Formula, Case, Method, Charge on the Co atom from Hirshfeld population analysis (HPA) [e], q_Hirshfeld(MeCp) [e], Hirshfeld charge on the butadiene ligand [e]
gaseous Co(MeCp)(C4H6), name: (butadiene)(methylcyclopentadienyl)cobalt, ωB97X-D3(BJ), 0.09, 0.01, -0.10